Calculated properties

Within r²SCAN, a Zn atom (bonded to 4 O; 3.57 Å from the defect) at interstitial H (charge -1; as H on metal; nearest metals Zn at 1.6 Å, In at 2.1 Å, In at 2.9 Å, In at 3.0 Å and In at 3.1 Å) in amorphous InGaZnO_x (In/Ga/Zn molar ratio 4/2/3) (remark: such values missed their lab check; a learned potential made the glass; usually not the lowest form at this charge) is found to have a C_Q(⁶⁷Zn) of -28.9 MHz and a η_Q of 0.70.
Within LAK on r²SCAN geometries, a Zn atom (bonded to 4 O at 1.92 to 2.08 Å) in amorphous In-Ga-Zn oxide (In:Ga:Zn = 1:2:1) (defect-free, quenched sample 4) (remark: such values missed their lab check; a learned potential made the glass) is found to have a C_Q(⁶⁷Zn) of -16.0 MHz.
A Zn atom (bonded to 5 O at 1.99 to 2.26 Å) in amorphous In-Ga-Zn oxide (In:Ga:Zn = 2:1:2) (defect-free, quenched sample 3) was studied in HSE06 on r²SCAN geometries (remark: such values missed their lab check; a learned potential made the glass), where its C_Q(⁶⁷Zn) equals 7.2 MHz.
Within r²SCAN, a Zn atom (bonded to 4 O; 2.84 Å from the defect) at interstitial H (charge -1; as a hydroxyl; nearest metals Zn at 2.4 Å, Zn at 2.5 Å, Zn at 2.8 Å, In at 2.9 Å and Ga at 2.9 Å) in amorphous InGaZnO_x (In/Ga/Zn molar ratio 1/3/2) (remark: such values missed their lab check; a learned potential made the glass; metals trap two of the electrons, and in HSE06 such forms are almost never as stable as charge +1) is found to have a C_Q(⁶⁷Zn) of 13.1 MHz and a η_Q of 0.73.
A Zn atom (bonded to 5 O; 2.40 Å from the defect) at an O vacancy holding two H (charge +2; as one H on metal and a hydroxyl; the missing O was bonded to 1 In and 2 Ga; nearest metals Ga at 1.9 Å, Ga at 2.1 Å, In at 2.3 Å, Zn at 2.9 Å and Zn at 3.1 Å) in InGaZnO4 with an amorphous structure was studied in LAK on r²SCAN geometries (remark: such values missed their lab check; a learned potential made the glass; includes a lasting rearrangement of the glass), where its C_Q(⁶⁷Zn) equals -17.5 MHz.
Within HSE06 on r²SCAN geometries, a Zn atom (bonded to 4 O; to 5 O without the defect; 2.09 Å from the defect) at an O vacancy (charge +2; the missing O was bonded to 3 In and 1 Zn; nearest metals Zn at 2.1 Å, In at 2.2 Å, In at 2.3 Å, In at 2.3 Å and Ga at 3.4 Å) in amorphous InGaZnO_x (In/Ga/Zn molar ratio 10/1/1) (remark: such values missed their lab check; a learned potential made the glass) is found to have a C_Q(⁶⁷Zn) of 18.1 MHz.
Within HSE06 on r²SCAN geometries, a Zn atom (bonded to 4 O; 3.88 Å from the defect) at interstitial H (charge -1; as a hydroxyl; nearest metals Zn at 2.4 Å, Zn at 2.5 Å, Zn at 2.5 Å, Ga at 2.7 Å and In at 2.8 Å) in amorphous InGaZnO_x (In/Ga/Zn molar ratio 5/1/6) (remark: such values missed their lab check; a learned potential made the glass; it may ionize in a larger cell; metals trap two of the electrons, and in HSE06 such forms are almost never as stable as charge +1; includes a lasting rearrangement of the glass) is found to have a C_Q(⁶⁷Zn) of -28.3 MHz.
A Zn atom (neighbours O at 1.90, 1.95 and 2.02 Å; H at 1.68 Å; nearest metal Zn at 2.63 Å; 1.68 Å from the defect) at interstitial H (charge -1; as H on metal; nearest metals Zn at 1.7 Å, Zn at 1.7 Å, In at 2.5 Å, Ga at 3.0 Å and Zn at 3.2 Å) in amorphous In-Ga-Zn oxide (In:Ga:Zn = 2:1:1) was studied in HSE06 on r²SCAN geometries (remark: such values missed their lab check; a learned potential made the glass; usually not the lowest form at this charge), where its C_Q(⁶⁷Zn) equals -24.2 MHz and its η_Q equals 0.44.
A Zn atom (bonded to 4 O at 1.89 to 2.08 Å) in amorphous In-Zn oxide (In:Zn = 1:3) (defect-free, quenched sample 2) was studied in r²SCAN with semicore states (remark: such values missed their lab check; a learned potential made the glass), where its C_Q(⁶⁷Zn) equals -26.2 MHz.
A Zn atom (bonded to 4 O; 3.69 Å from the defect) at an O vacancy (charge 0; the missing O was bonded to 1 Ga and 2 Zn; nearest metals Ga at 1.5 Å, Zn at 1.6 Å, Zn at 2.6 Å, Ga at 2.9 Å and Zn at 3.7 Å) in amorphous InGaZnO_x (In/Ga/Zn molar ratio 1/3/6) was studied in r²SCAN (remark: such values missed their lab check; a learned potential made the glass; includes a lasting rearrangement of the glass), where its C_Q(⁶⁷Zn) equals 27.4 MHz and its η_Q equals 0.17.
A Zn atom (bonded to 4 O at 1.92 to 2.12 Å) (the higher in coupling of 2 such) in amorphous In-Zn-O with In:Zn = 1:5 (pristine structure from quench run 1) was studied in HSE06 on r²SCAN geometries (remark: such values missed their lab check; a learned potential made the glass), where its C_Q(⁶⁷Zn) equals 23.6 MHz.
A Zn atom (bonded to 4 O at 1.88 to 2.07 Å) in amorphous In-Ga-Zn oxide (In:Ga:Zn = 3:1:1) (defect-free, quenched sample 2) was studied in LAK on r²SCAN geometries (remark: such values missed their lab check; a learned potential made the glass), where its C_Q(⁶⁷Zn) equals 23.4 MHz.
Within LAK on r²SCAN geometries, a Zn atom (bonded to 4 O at 1.88 to 2.09 Å) in amorphous InGaZnO_x (In/Ga/Zn molar ratio 2/1/3) (pristine structure from quench run 2) (remark: such values missed their lab check; a learned potential made the glass) is found to have a C_Q(⁶⁷Zn) of -25.0 MHz.
A Zn atom (bonded to 4 O at 1.90 to 2.10 Å) in amorphous In-Zn-O with In:Zn = 1:2 (pristine structure from quench run 2) was studied in HSE06 on r²SCAN geometries (remark: such values missed their lab check; a learned potential made the glass), where its C_Q(⁶⁷Zn) equals -18.4 MHz.
A Zn atom (bonded to 5 O; 3.52 Å from the defect) at interstitial H (charge -1; as H on metal; nearest metals Ga at 1.6 Å, Zn at 2.1 Å, In at 3.1 Å, Zn at 3.2 Å and In at 3.3 Å) in amorphous InGaZnO_x (In/Ga/Zn molar ratio 3/1/2) was studied in LAK on r²SCAN geometries (remark: such values missed their lab check; a learned potential made the glass; usually not the lowest form at this charge; includes a lasting rearrangement of the glass), where its C_Q(⁶⁷Zn) equals -23.9 MHz.
A Zn atom (bonded to 4 O; 2.65 Å from the defect) at interstitial H (charge -1; as H on metal; nearest metals Zn at 1.6 Å, Zn at 2.0 Å, Zn at 2.5 Å, Zn at 2.7 Å and Zn at 3.1 Å) in amorphous InGaZnO_x (In/Ga/Zn molar ratio 1/1/4) was studied in r²SCAN (remark: such values missed their lab check; a learned potential made the glass; usually not the lowest form at this charge), where its C_Q(⁶⁷Zn) equals 19.5 MHz and its η_Q equals 0.63.
Within r²SCAN, a Zn atom (bonded to 5 O; to 4 O without the defect; 2.66 Å from the defect) at interstitial H (charge -1; as a hydroxyl; nearest metals Ga at 2.3 Å, In at 2.4 Å, In at 2.6 Å, Zn at 2.7 Å and In at 2.7 Å) in amorphous InGaZnO_x (In/Ga/Zn molar ratio 4/1/1) (remark: such values missed their lab check; a learned potential made the glass; metals trap two of the electrons, and in HSE06 such forms are almost never as stable as charge +1) is found to have a C_Q(⁶⁷Zn) of 30.5 MHz and a η_Q of 0.20.
Within r²SCAN, a Zn atom (bonded to 5 O; 3.70 Å from the defect) at an O vacancy holding one H (charge -1; as H on metal; the missing O was bonded to 1 In and 2 Zn; nearest metals Zn at 1.6 Å, Zn at 1.9 Å, In at 2.0 Å, Zn at 3.0 Å and Zn at 3.1 Å) in amorphous In-Ga-Zn oxide (In:Ga:Zn = 1:1:2) (remark: such values missed their lab check; a learned potential made the glass; it may ionize in a larger cell; metals trap two of the electrons, and in HSE06 such forms are almost never as stable as charge +1) is found to have a C_Q(⁶⁷Zn) of -32.9 MHz and a η_Q of 0.76.
Within LAK on r²SCAN geometries, a Zn atom (bonded to 4 O; 3.44 Å from the defect) at an O vacancy holding one H (charge -1; as H on metal; the missing O was bonded to 4 Zn; nearest metals Zn at 1.4 Å, Zn at 1.6 Å, Zn at 1.8 Å, Zn at 2.2 Å and Zn at 3.6 Å) in amorphous Ga-Zn-O with Ga:Zn = 1:5 (remark: such values missed their lab check; a learned potential made the glass; metals trap two of the electrons, and in HSE06 such forms are almost never as stable as charge +1) is found to have a C_Q(⁶⁷Zn) of -13.7 MHz.
A Zn atom (bonded to 4 O; 3.25 Å from the defect) at interstitial H (charge -1; as H on metal; nearest metals Zn at 1.7 Å, Zn at 1.7 Å, Zn at 2.8 Å, Ga at 2.8 Å and Zn at 3.1 Å) in amorphous Ga-Zn-O with Ga:Zn = 1:2 was studied in r²SCAN (remark: such values missed their lab check; a learned potential made the glass; usually not the lowest form at this charge), where its C_Q(⁶⁷Zn) equals 25.8 MHz and its η_Q equals 0.56.
Within r²SCAN, a Zn atom (bonded to 4 O; 2.57 Å from the defect) at interstitial H (charge -1; as a hydroxyl; nearest metals Zn at 2.5 Å, Ga at 2.6 Å, Zn at 2.6 Å, Zn at 2.6 Å and Zn at 2.6 Å) in amorphous Ga-Zn-O with Ga:Zn = 1:1 (remark: such values missed their lab check; a learned potential made the glass; it may ionize in a larger cell; metals trap two of the electrons, and in HSE06 such forms are almost never as stable as charge +1; includes a lasting rearrangement of the glass) is found to have a C_Q(⁶⁷Zn) of -37.9 MHz and a η_Q of 0.42.
A Zn atom (bonded to 4 O; 2.80 Å from the defect) at interstitial H (charge -1; as a hydroxyl; nearest metals Zn at 2.5 Å, In at 2.6 Å, In at 2.7 Å, Zn at 2.8 Å and In at 2.8 Å) in amorphous In-Zn-O with In:Zn = 1:1 was studied in r²SCAN (remark: such values missed their lab check; a learned potential made the glass; it may ionize in a larger cell; metals trap two of the electrons, and in HSE06 such forms are almost never as stable as charge +1; includes a lasting rearrangement of the glass), where its C_Q(⁶⁷Zn) equals 30.7 MHz and its η_Q equals 0.24.
Within r²SCAN, a Zn atom (bonded to 4 O at 1.93 to 2.14 Å) in amorphous In-Ga-Zn oxide (In:Ga:Zn = 2:2:1) (defect-free, quenched sample 3) (remark: such values missed their lab check; a learned potential made the glass) is found to have a C_Q(⁶⁷Zn) of 20.7 MHz and a η_Q of 0.86.